Computed values

INTh [P4/nmm] was studied in r²SCAN, where its net magnetic moment equals 0.00 μB/atom.
Within r²SCAN, GeMo3Si5 [I4mm] is found to have a net magnetic moment of 0.00 μB/atom.
As2Be2Eu [P-3m1] was studied in r²SCAN, where its net magnetic moment equals 1.40 μB/atom.
Within r2SCAN+D4, AgHgOI [I212121] is found to have a net magnetic moment of 0.00 μB/atom.
O7P2Tc [C2/c] was studied in r²SCAN, where its net magnetic moment equals 0.00 μB/atom.
In2Mn3O12Te [C2] was studied in r²SCAN, where its net magnetic moment equals 0.17 μB/atom.
Within r2SCAN+rVV10, Cl4Fe [P2/m] is found to have a net magnetic moment of 0.00 μB/atom.
AsLaZr [I4/mmm] was studied in r2SCAN+rVV10 (remark: the magnetic order is undecided), where its net magnetic moment equals 0.00 μB/atom.
B2HfO6Zn [P-31c] was studied in GGA-PBE, where its net magnetic moment equals 0.00 μB/atom.
Within r2SCAN+rVV10, PTe3 [R-3m] is found to have a net magnetic moment of 0.00 μB/atom.
CoO3Ti [R3c] was studied in r2SCAN+U, where its net magnetic moment equals 0.00 μB/atom.
CrFeLi2O4 [P2/c] was studied in GGA-PBE, where its net magnetic moment equals 0.00 μB/atom.
La2Sb4Zn [P-4m2] was studied in GGA-PBE, where its net magnetic moment equals 0.00 μB/atom.
Si3C5 [P-43m] was studied in r²SCAN, where its net magnetic moment equals 0.00 μB/atom.
Within r2SCAN+U, Cr2F6V [P21/c] is found to have a net magnetic moment of 0.56 μB/atom.
Within r²SCAN, Fe2Mn2O5 [Cmcm] is found to have a net magnetic moment of 0.00 μB/atom.
Cu2IO6 [P21212] was studied in r²SCAN, where its net magnetic moment equals 0.11 μB/atom.
B2NaO6Ta [P21] was studied in HSE, where its net magnetic moment equals 0.00 μB/atom.
Al5B3CMo [P3m1] was studied in r²SCAN, where its net magnetic moment equals 0.00 μB/atom.
BiAu3S3 [R3c] was studied in r²SCAN, where its net magnetic moment equals 0.00 μB/atom.
Within r2SCAN+rVV10, Cl3SeW [C2/m] is found to have a net magnetic moment of 0.00 μB/atom.
Within HSE, AuCsNa2S2 [Pnnm] is found to have a net magnetic moment of 0.00 μB/atom.
Within GGA-PBE, HLaPdTe [P3m1] is found to have a net magnetic moment of 0.00 μB/atom.
Cl6TcV [P312] was studied in r2SCAN+U, where its net magnetic moment equals 0.00 μB/atom.
Within r2SCAN+rVV10, BaCl4Zn [I41/a] is found to have a net magnetic moment of 0.00 μB/atom.
Within r²SCAN, MnNiS2 [P3m1] is found to have a net magnetic moment of 0.76 μB/atom.
Cs2Hf5O11 [C2/m] was studied in r2SCANh, where its net magnetic moment equals 0.00 μB/atom.
Be2MgO8P2 [C2] was studied in r2SCAN+U, where its net magnetic moment equals 0.00 μB/atom.
Within GGA-PBE, BaO3Si [Pnma] is found to have a net magnetic moment of 0.00 μB/atom.
P5N5Cl10 [P1] was studied in r2SCAN+D4, where its net magnetic moment equals 0.00 μB/atom.
Within r2SCAN+U, F6Mo2Na [Cmme] is found to have a net magnetic moment of 0.03 μB/atom.
Within r2SCAN+rVV10, Ba2C6FeN6 [P-3] is found to have a net magnetic moment of 0.00 μB/atom.